| compound | space group | case | functional | result |
|---|---|---|---|---|
| H4 Li1 Na2 Rh1 | Cmcm | - | r²SCAN | elongation of the equilibrium shape 1.16; flatness of the equilibrium shape 1.1; share of the equilibrium shape on its main form of face 36 %; mean surface energy of the equilibrium shape 0.35 J/m²; formation energy of a 5 nm particle -0.330 eV per atom; sphericity of the equilibrium shape 0.86 |
| cesium triiodide (211) surface | Pnma | - | r2SCAN+rVV10 | surface energy 0.2 J/m² |
| MnB4 | Pnnm | (101) surface, no spin | r²SCAN | work function 4.8 eV |
| Fe8Ni | I4/mmm | - | r²SCAN | elongation of the equilibrium shape 1; flatness of the equilibrium shape 1.019; mean surface energy of the equilibrium shape 2.55 J/m²; formation energy of a 5 nm particle 0.185 eV per atom; sphericity of the equilibrium shape 0.97 |